DFT results

Q: What does r2SCAN+U give for K3VO4 (space group Pnma) (no spin)?
A: The formation energy is -2.32 eV atom⁻¹.

Q: What does r²SCAN give for As2Co3Mn5 (space group P42/mmc, No. 131)?
A: The formation energy is -0.27 eV atom⁻¹.

Q: What does r2SCAN+rVV10 give for CsKSnI (space group I-42m)?
A: The formation energy is -1.00 eV atom⁻¹.

Task: estimate the r2SCAN+rVV10 result for Ag2BrCl (space group P4/mmm, No. 123).
Answer: formation energy -0.55 eV atom⁻¹

Task: estimate the rev-vdW-DF2 result for Cl3I6K2Ta3 (space group C2/m, No. 12).
Answer: formation energy -1.05 eV atom⁻¹

Task: estimate the r²SCAN result for Fe10B3 (space group C2/c).
Answer: formation energy -0.11 eV atom⁻¹

Q: What does r2SCAN+U give for CrO4W (space group C2/m, No. 12)?
A: The formation energy is -2.25 eV atom⁻¹.

Q: What does HSE06 give for IO4Tl (space group I41/a, No. 88)?
A: The formation energy is -0.24 eV atom⁻¹.

Q: What does r²SCAN give for Os2PtRe2 (space group P63/mmc, No. 194)?
A: The formation energy is -0.08 eV atom⁻¹.

Task: estimate the r2SCAN+D4 result for BiFTe (space group P63mc, No. 186).
Answer: formation energy -1.22 eV atom⁻¹

Q: What does r²SCAN give for Al2Cu2Zn (space group P-3m1, No. 164)?
A: The formation energy is -0.20 eV atom⁻¹.

Task: estimate the r²SCAN result for BaLi2Pb3 (space group P6/mmm, No. 191).
Answer: formation energy -0.51 eV atom⁻¹

Measurements on GeTe (R3m) find a formation enthalpy of -7.8 kcal/mol (298 K).
Task: estimate the r2SCAN+D4 result for GeTe (space group P213, No. 198).
Answer: formation energy -0.02 eV atom⁻¹

Q: What does r2SCAN+rVV10 give for AsPtSb (space group Pmn21, No. 31)?
A: The formation energy is -0.51 eV atom⁻¹.

Q: What does r²SCAN give for As2CsMn2Na (space group P4/nmm, No. 129)?
A: The formation energy is -0.66 eV atom⁻¹.

When Cl4Os (phase not stated) is measured, the formation enthalpy is -255 kJ/mol (298 K).
Q: What does r²SCAN give for Cl4Os (space group P-31m, No. 162)?
A: The formation energy is -0.59 eV atom⁻¹.

Task: estimate the r2SCAN+rVV10 result for LiCaBi (space group F-43m).
Answer: formation energy -0.84 eV atom⁻¹

Task: estimate the PBE0 result for Br6Cs2CuIn (space group Fm-3m, No. 225).
Answer: formation energy -1.28 eV atom⁻¹

Task: estimate the PBEsol result for GaMgRh (space group P4/nmm, No. 129).
Answer: formation energy -0.52 eV atom⁻¹

Q: What does r2SCAN+rVV10 give for Cl6Fe2Ru (space group C2/m, No. 12)?
A: The formation energy is -0.98 eV atom⁻¹.

Task: estimate the r2SCAN+U result for O4V3 (space group Imma, No. 74).
Answer: formation energy -2.39 eV atom⁻¹

Q: What does r²SCAN give for Mn2SnZr (space group Fm-3m, No. 225)?
A: The formation energy is -0.21 eV atom⁻¹.

Task: estimate the PBE result for AsLaMg (space group P63/mmc, No. 194).
Answer: formation energy -0.77 eV atom⁻¹

Task: estimate the r²SCAN result for Mo3WZr2 (space group R-3m, No. 166).
Answer: formation energy -0.13 eV atom⁻¹

Task: estimate the r²SCAN result for NbO4Tb (space group P2/c, No. 13).
Answer: formation energy -3.35 eV atom⁻¹

Q: What does r²SCAN give for Ba2CrP2 (space group Ibam, No. 72)?
A: The formation energy is -0.97 eV atom⁻¹.

Measurements on NiBr2 (R-3m) find a formation enthalpy of -212.2 kJ/mol (298 K).
Q: What does PBE give for NiBr2 (space group R-3m)?
A: The formation energy is -0.40 eV atom⁻¹.

Task: estimate the r²SCAN result for CuI2K4O2 (space group Ibam, No. 72).
Answer: formation energy -1.37 eV atom⁻¹

Task: estimate the r2SCAN+U result for FeNbO8V2 (space group Immm, No. 71).
Answer: formation energy -2.43 eV atom⁻¹

Task: estimate the HSEsol result for HfLuO4Rb (space group Pmmn, No. 59).
Answer: formation energy -3.24 eV atom⁻¹

Q: What does r²SCAN give for hexagonal perovskite BaS3V?
A: The formation energy is -1.63 eV atom⁻¹.

Task: estimate the r²SCAN result for Sm4Mg13Ni4Cd3 (space group P2/m).
Answer: formation energy -0.18 eV atom⁻¹